DFT results

We ran r2SCAN+rVV10 shifted to the HSE06 gap on Fr2H2Se [C2/c, No. 15] and found that its long-wavelength index of refraction is 1.99, its electronic part of the relative permittivity (ε_el) is 3.97, its refractive index at 589 nm is 2.10, its double refraction at long wavelengths is 0.025, its optical birefringence at 589 nm is 0.034 and its Abbe number (ν_d) is 12.

When C6H3N2SBr [P-1, No. 2] is calculated with r2SCAN+rVV10 shifted to the HSE06 gap, the long-wavelength index of refraction is 2.00, the electronic part of the relative permittivity (ε_el) is 4.00, the refractive index at 589 nm is 2.11, the double refraction at long wavelengths is 0.619, the optical birefringence at 589 nm is 0.745 and the Abbe number (ν_d) is 11.

When Fr3HI2 [P-3m1, No. 164] is calculated with r2SCAN+rVV10 shifted to the HSE06 gap, the long-wavelength index of refraction is 1.75, the electronic part of the relative permittivity (ε_el) is 3.05, the refractive index at 589 nm is 1.79, the double refraction at long wavelengths is 0.021, the optical birefringence at 589 nm is 0.024 and the Abbe number (ν_d) is 22.

When SrPbSiS4 [P21/m, No. 11] is calculated with r2SCAN+rVV10 shifted to the HSE06 gap, the long-wavelength index of refraction is 2.45, the electronic part of the relative permittivity (ε_el) is 5.99, the refractive index at 589 nm is 2.58, the double refraction at long wavelengths is 0.074, the optical birefringence at 589 nm is 0.081 and the Abbe number (ν_d) is 14.

We ran r2SCAN+U shifted to the HSE06 gap on Cr2UO6 [P-31m, No. 162] and found that its long-wavelength index of refraction is 2.42, its electronic part of the relative permittivity (ε_el) is 5.87, its refractive index at 589 nm is 2.57, its double refraction at long wavelengths is 0.045, its optical birefringence at 589 nm is 0.072 and its Abbe number (ν_d) is 11.

When SrGaPaO5 [C2/c, No. 15] is calculated with r2SCAN shifted to the HSE06 gap, the long-wavelength index of refraction is 1.84, the electronic part of the relative permittivity (ε_el) is 3.37, the refractive index at 589 nm is 1.86, the double refraction at long wavelengths is 0.027, the optical birefringence at 589 nm is 0.029 and the Abbe number (ν_d) is 44.

When CuZnF4 [I-4, No. 82] is calculated with r2SCAN shifted to the HSE06 gap, the long-wavelength index of refraction is 1.44, the electronic part of the relative permittivity (ε_el) is 2.06, the refractive index at 589 nm is 1.44, the double refraction at long wavelengths is 0.064, the optical birefringence at 589 nm is 0.068 and the Abbe number (ν_d) is 68.

We ran r2SCAN+rVV10 shifted to the HSE06 gap on C7H6N2S3 [P21/c, No. 14] and found that its long-wavelength index of refraction is 2.14, its electronic part of the relative permittivity (ε_el) is 4.57, its refractive index at 589 nm is 2.46, its double refraction at long wavelengths is 0.877, its optical birefringence at 589 nm is 1.473 and its direct absorption onset at α = 1 μm⁻¹ is 2.42 eV.

We ran r2SCAN+U shifted to the HSE06 gap on Na2NiCl2F2 [C2/m, No. 12] and found that its long-wavelength index of refraction is 1.61, its electronic part of the relative permittivity (ε_el) is 2.59, its refractive index at 589 nm is 1.63, its double refraction at long wavelengths is 0.093, its optical birefringence at 589 nm is 0.103 and its Abbe number (ν_d) is 44.

When BiScCl6 [C2] is calculated with r2SCAN shifted to the HSE06 gap + spin-orbit coupling, the long-wavelength index of refraction is 1.97, the electronic part of the relative permittivity (ε_el) is 3.88, the refractive index at 589 nm is 2.04, the double refraction at long wavelengths is 0.094, the optical birefringence at 589 nm is 0.111 and the Abbe number (ν_d) is 18.

When Cu2Cd3Br8 [C2/m, No. 12] is calculated with r2SCAN+rVV10 shifted to the HSE06 gap, the long-wavelength index of refraction is 2.02, the electronic part of the relative permittivity (ε_el) is 4.07, the refractive index at 589 nm is 2.08, the double refraction at long wavelengths is 0.057, the optical birefringence at 589 nm is 0.065 and the Abbe number (ν_d) is 21.

We ran r2SCAN shifted to the HSE06 gap on protactinium(V) oxide [C2/c, No. 15] and found that its long-wavelength index of refraction is 2.00, its electronic part of the relative permittivity (ε_el) is 4.00, its refractive index at 589 nm is 2.04, its double refraction at long wavelengths is 0.116, its optical birefringence at 589 nm is 0.120 and its Abbe number (ν_d) is 34.

We ran r2SCAN+rVV10 shifted to the HSE06 gap on K3AcNp2Se6 [C2/m, No. 12] and found that its long-wavelength index of refraction is 2.34, its electronic part of the relative permittivity (ε_el) is 5.46, its refractive index at 589 nm is 2.67, its double refraction at long wavelengths is 0.287, its optical birefringence at 589 nm is 0.685 and its direct absorption onset at α = 1 μm⁻¹ is 1.77 eV.

As measured, NH4Br (cubic, Pm-3m) has a refractive index of 1.7108 (single crystal, at 589.3 nm, 298 K). As measured, NH4Br (solid, Pm-3m) has an electronic permittivity of 2.9. We ran r2SCAN+rVV10 shifted to the HSE06 gap on gamma-ammonium bromide and found that its long-wavelength index of refraction is 1.73, its electronic part of the relative permittivity (ε_el) is 2.98, its refractive index at 589 nm is 1.75, its double refraction at long wavelengths is 0.012, its optical birefringence at 589 nm is 0.013 and its Abbe number (ν_d) is 40.

We ran r2SCAN+U shifted to the HSE06 gap on BiSnMoO6 [P42nm, No. 102] and found that its long-wavelength index of refraction is 2.46, its electronic part of the relative permittivity (ε_el) is 6.06, its refractive index at 589 nm is 2.92, its double refraction at long wavelengths is 0.010, its optical birefringence at 589 nm is 0.256 and its direct absorption onset at α = 1 μm⁻¹ is 1.95 eV.

When Pb8Y6OF32 [R-3, No. 148] is calculated with r2SCAN shifted to the HSE06 gap, the long-wavelength index of refraction is 1.74, the electronic part of the relative permittivity (ε_el) is 3.03, the refractive index at 589 nm is 1.77, the double refraction at long wavelengths is 0.005, the optical birefringence at 589 nm is 0.006 and the Abbe number (ν_d) is 41.